Computed values

an unsupported 6-cation-layer HfO2 (-111) slab cleaved from the monoclinic P21/c phase (H2O-covered faces (2 per face), doped with 2 Al on Hf sites and 1 O vacancy per 44 Å² cell, dopants in the topmost cation layer) was studied in one-shot HSE06 on r2SCAN+rVV10 orbitals and geometries (remark: not checked against measurements; includes a lasting rearrangement of the host), where its solution energy (taking up corundum and giving off monoclinic HfO2) equals 0.347 eV per Al. Within PBEsol on r2SCAN+rVV10 geometries, an unsupported 6-cation-layer ZrO2 (-111) slab cleaved from the monoclinic P21/c phase (H2O-covered faces (2 per face), doped with 2 Al on Zr sites and 1 O vacancy per 44 Å² cell, dopants in the topmost cation layer) (remark: not checked against measurements; includes a lasting rearrangement of the host) is found to have a solution energy (taking up corundum and giving off monoclinic ZrO2) of 0.444 eV per Al.